1. InCu7O4 (C2/m), +2.25% (001) biaxial strain, out-of-plane dimension fixed: r²SCAN computed band gap 0.78 eV
2. perovskite cadmium hafnate: PBE0 computed band gap 4.92 eV